Calculated properties

Within ωB97M-V/SMD//B3LYP-D4, the first transition state in the aqueous cleavage of the Ge-O bond of Ge(OH)3-OSiH3 (a cluster model of SiGe's oxide) by acid hydrolysis with H3O⁺ (3 further explicit waters, etchant at 1 mol/L, associative path; at this point: Ge-O forms) is found to have a Ge(central)–O(leaving) Wiberg index of 0.69, an IAO net charge q(Ge) of the central atom of 1.77 e, an IAO atomic charge on the departing O atom of -0.96 e and a Wiberg bond index of the forming Ge–O bond of 0.14. Within ωB97M-V//ωB97X-D3(BJ), the gas-phase dissociation SiF3(OiPr)⁺ → SiF3 + OiPr⁺ (rearranged) (remark: not checked against measurements) is found to have a dissociation energy D_0 of 0.66 eV. the gas-phase reaction AlCl(NMe2)2 → AlCl(NMe2) + NMe2 was studied in a collision-limit estimate on CCSD(T)//PBE0-D3(BJ) (remark: not checked against measurements), where its upper-bound log10 k(p→∞) at 200 °C, with k in s⁻¹ equals -22.5, its upper-bound log10 k(p→∞) at 300 °C, with k in s⁻¹ equals -15.1 and its upper-bound log10 k(p→∞) at 400 °C, with k in s⁻¹ equals -9.9. Within r2SCAN+rVV10//rev-vdW-DF2, the reaction chain-C6* → 2 CCC* on Al/Ir-terminated IrAl(110) (chain-C6: a chain of bare carbon atoms) (remark: the same calculation in rev-vdW-DF2 missed its lab check) is found to have an Ea from the adsorbed reactant of 1.78 eV. Within r2SCAN+rVV10, the reaction O-H* + Hf(NMe2)4 → O-Hf(NMe2)3* + HNMe2 (Hf(NMe2)4 = tetrakis(dimethylamido)hafnium) at a full inhibitor layer of methanesulfonic acid (bound by MeSO3H + OH* → CH3SO3* + H2O; 3.4 per nm²), less one molecule per cell, on a-SiO2 (4.1 OH/nm²) (1.45 nm² periodic slab model) (remark: an unconfirmed saddle; one patch of a glass that a learned potential made; the slab has a lower form) is found to have a partial charge of the reacting O atom at the transition state from Bader analysis of -1.59 e, a partial charge of the reacting H atom at the transition state from Bader analysis of 0.48 e, a partial charge of the reacting Hf atom at the transition state from Bader analysis of 2.48 e and a partial charge of the reacting N atom at the transition state from Bader analysis of -1.19 e. The reaction triazole → C2H2N3* + H* (by N-H scission, on the surface's metal atoms; triazole = 1,2,4-triazole) on bare TiN(100) (1.16 nm² cell, gas at 10 Pa) was studied in transition-state theory on r2SCAN+rVV10 (remark: this method missed its lab check on sticking probabilities; with estimated vibrations), where its Arrhenius activation energy Ea with the adsorbed state as initial state, T = 250 °C equals 0.89 eV, its log10 of the pre-exponential factor for the reaction from the adsorbed state in s⁻¹ at 250 °C equals 12.9, its log10 of the first-order rate constant for reaction of the adsorbed species, in s⁻¹, at 250 °C equals 4.3, its log10(k_−1/s⁻¹) for the reverse step at 250 °C equals -2.8 and its log10 of the reactive sticking probability at 250 °C equals -2.5. C on O's site next to C on O's site in monoclinic HfO2 (space group P21/c) (charge -1, spin 1/2, on the O site with 4 Hf at a mean 2.20 Å and the O site with 3 Hf at a mean 2.08 Å, about C1 symmetry) was studied in PBEsol on HSE06 geometries, where its sum of C atomic spin populations equals 0.56 electrons, its sum of Hf atomic spin populations equals 0.26 electrons and its sum of O atomic spin populations equals 0.18 electrons. Within HSE06, Si-doped polar orthorhombic (Pca2_1) ZrO2 with Si on 3.12% of the cation sites and uncompensated vacancies on 1.56% of the O sites (unstressed, disorder represented by a single Zr31SiO63 quasirandom cell) (remark: not checked against measurements) is found to have a mean static dielectric constant at fixed strain of 25.0, a mean optical dielectric constant of 4.83, a clamped static relative permittivity along a (long axis) of 21.0, a low-frequency dielectric constant along [010], clamped cell of 27.4 and a static dielectric constant along the polar c axis at fixed strain of 26.7. Within rev-vdW-DF2, the SiF(ads) layer on TiSi(210) (Si-term., b < c < a) (periodic surface cell of 0.97 square nanometres) (remark: not checked against measurements) is found to have an integral formation energy per adsorbate at 1.0 nm⁻² coverage, vs. HF(g), SiH4(g) and H2(g) of -1.12 eV, an integral formation energy per adsorbate at 6.2 nm⁻² coverage, vs. HF(g), SiH4(g) and H2(g) of -1.54 eV, an integral formation energy per adsorbate at 8.2 nm⁻² coverage, vs. HF(g), SiH4(g) and H2(g) of -1.50 eV, an integral formation energy per adsorbate at 10.3 nm⁻² coverage, vs. HF(g), SiH4(g) and H2(g) of -1.47 eV, an integral formation energy per adsorbate at 12.3 nm⁻² coverage, vs. HF(g), SiH4(g) and H2(g) of -1.36 eV and an integral formation energy per adsorbate at 13.3 nm⁻² coverage, vs. HF(g), SiH4(g) and H2(g) of -1.25 eV. the first transition state in the aqueous cleavage of the Hf-O bond of Hf(OH)3-OY(OH)2(H2O) (a cluster model of doped or mixed HfO2) by HF2⁻ (3 further explicit waters, etchant at 1 mol/L, a path on which the metal first binds the new group; at this point: Hf-F forms) was studied in ωB97M-V/SMD//B3LYP-D4, where its Hf(central)–O(leaving) Wiberg index equals 0.53, its IAO net charge q(Hf) of the central atom equals 1.76 e, its IAO atomic charge on the departing O atom equals -0.82 e and its Wiberg bond index of the forming Hf–F bond equals 0.08. The (112) surface of niobium trialuminide (space group I4/mmm, #139) (axes: 3.8 × 3.8 × 8.6 Å) was studied in optB88-vdW//rev-vdW-DF2 (remark: not checked against measurements), where its work function φ equals 4.4 eV. an N dangling bond (backed by two Si) with added H near the interface of SiO2 on Si3N4 (6.6 Å from interface 2 on the amorphous Si3N4 side) was studied in HSE06 (remark: one site in one model; the glass itself may hold the carrier; a lower structure may be missing; this method missed its lab check), where its Et − Ev (+1/0), a-Si3N4 equals 0.08 eV. Cu_{Si} in 4H-carborundum (4H polytype, charge -1, spin 1, on the hexagonal site of Si, about C3v symmetry, nucleus: Si with 4 C at 1.84 to 1.90 Å, 3.14 Å from the atom with the most spin, mean of 3 alike) was studied in PBEsol on HSE06 geometries (remark: not fully relaxed; the isotropic part lacks core polarization), where its isotropic hyperfine constant a(²⁹Si) equals 6.62 MHz and its axial spin-dipolar term b of the ²⁹Si A-tensor (A∥ = a_iso + 2b) equals 0.15 MHz. an isolated system of one neutral cobalt atom and one neutral strontium atom (lowest electronic state found, interaction energy divided by the bare nuclear Coulomb repulsion) was studied in scalar-relativistic r2SCAN (remark: not checked against measurements), where its screening function Φ(R = 0.25 Å) equals 0.177, its screening function Φ(R = 0.3 Å) equals 0.140, its screening function Φ(R = 0.35 Å) equals 0.108, its screening function Φ(R = 0.4 Å) equals 0.0855, its screening function Φ(R = 0.45 Å) equals 0.0691 and its screening function Φ(R = 0.5 Å) equals 0.0561. Within PBEsol, polar orthorhombic (Pca21) Hf0.5Zr0.5O2 with Ca on 3.12% of the cation sites and compensating vacancies on 1.56% of the O sites ((111) film at -2% biaxial strain, one quasi-random Zr16Hf15CaO63 cell, uniform polarization reversal with oxygen crossing the cation planes, through Pbcm) (remark: not checked against measurements) is found to have an energy barrier for polarization reversal of 137.1 meV per formula unit, an end-point energy difference of the switching path (final minus initial) at fixed dopant arrangement of 1.6 meV per formula unit and a ½ΔP on switching, c-axis component of 64.5 μC/cm². Within r2SCAN-D4//ωB97X-D3(BJ), the gas-phase dissociative ionization e⁻ + AuMe2(PMe3) → AuMe2⁺ + PMe3 + 2 e⁻ (remark: not checked against measurements) is found to have a minimum energy thermochemically required for the reaction at 0 K of 8.62 eV. Within ωB97M-V//ωB97X-D3(BJ), the gas-phase ion-pair formation e⁻ + GeHMeCl → GeHCl⁻ + CH3⁺ + e⁻ (remark: not checked against measurements) is found to have a minimum energy thermochemically required for the reaction at 0 K of 10.21 eV. Within RPBE//rev-vdW-DF2, the reaction Hacac* → acac* + H* on Co(0001) (Hacac: acetylacetone (enol), acac: acetylacetonate) (remark: not checked against measurements) is found to have a reaction energy with each species adsorbed separately of -0.60 eV. tetragonal (P42/nmc) ZrO2 with Al on 3.12% of the cation sites and F on 1.56% of the anion sites (stress-free, one quasi-random Zr31AlO63F cell) was studied in LDA (remark: not checked against measurements), where its shortest pseudocubic lattice parameter equals 5.029 Å, its bpc (apc ≤ bpc ≤ cpc) equals 5.029 Å and its longest pseudocubic axis equals 5.103 Å. Within CCSD(T)//ωB97X-D3(BJ), gaseous CoCl2Br (name: bromodichlorocobalt) (remark: not checked against measurements; not a one-electron transition, so may not be a spectrum's first strong band) is found to have a vertical electron affinity of 4.12 eV and an anion vertical detachment energy of 4.84 eV. Within HSE06 on r2SCAN geometries, the recoil ejection of OH from the surface of hydroxylated α-Al2O3(1-102), with 4.1 terminal OH and 4.1 bridging OH per nm² (kick along the outward normal to the group OH as a whole, which has 1 O-Al bond to the surface and whose O lies 0.75 Å below the highest atom, 1.22 nm² cell at 0 K) (remark: not checked against measurements) is found to have a single-point removal energy of neutral OH with no geometry optimization of 6.08 eV. Within scalar-relativistic r2SCAN, an isolated system of one neutral helium atom and one neutral lanthanum atom (lowest-energy electronic solution found, vs. two non-interacting atoms) (remark: not checked against measurements) is found to have an interaction energy ΔE_int at 0.1 Å of 7565.2 eV, an interaction energy ΔE_int at 0.125 Å of 5244.8 eV, an interaction energy ΔE_int at 0.15 Å of 3844.9 eV, an interaction energy ΔE_int at 0.2 Å of 2280.9 eV, an interaction energy ΔE_int at 0.25 Å of 1446.7 eV and an interaction energy ΔE_int at 0.3 Å of 962.2 eV. Within LDA, tetragonal (P42/nmc) HfO2 with Ti on 6.25% of the cation sites (clamped to the polar phase's (111) plane at 0% biaxial strain, in its own lowest orientation, one quasi-random Hf30Ti2O64 cell) (remark: not checked against measurements) is found to have a theoretical VBM–CBM gap (counting any defect levels) of 3.5 eV. Within scalar-relativistic Hartree-Fock, an isolated system of one neutral chromium atom and one neutral xenon atom (lowest-energy electronic solution found, vs. two non-interacting atoms) (remark: not checked against measurements) is found to have an interaction energy ΔE_int at 0.7 Å of 664.4 eV, an interaction energy ΔE_int at 0.8 Å of 422.9 eV, an interaction energy ΔE_int at 0.9 Å of 280.4 eV, an interaction energy ΔE_int at 1 Å of 187.4 eV, an interaction energy ΔE_int at 1.1 Å of 125.5 eV and an interaction energy ΔE_int at 1.2 Å of 85.52 eV.